Simulation summary

RPBE on rescaled r2SCAN geometries (VASP) run on ruthenium (Fm-3m, no. 225), Ru-site Pb at the (111) ISF (remark: not checked against measurements; the reference site may not be converged) finished: E_seg at the site nearest the fault plane, negative for binding = 0.964 eV, segregation energy at the lowest-energy site near the fault (negative = bound) = -0.068 eV